DFT results

Task: estimate the r2SCAN+rVV10 result for BaZnSb2 (space group I4/mmm).
Answer: number of 5p electrons per barium atom in filled states 6.0, occupied Ba 5p band center relative to the Fermi level -13.69 eV, number of 3d electrons per zinc atom in filled states 10, occupied Zn 3d band center relative to the Fermi level -7.74 eV, number of 5s electrons per antimony atom in filled states 1.8 and occupied Sb 5s band center relative to the Fermi level -9.09 eV

Q: What does r²SCAN give for SrVRuAs2 (space group I-4m2)?
A: The number of 4p electrons per arsenic atom in filled states is 4.0 and the occupied As 4p band center relative to the Fermi level is -3.77 eV.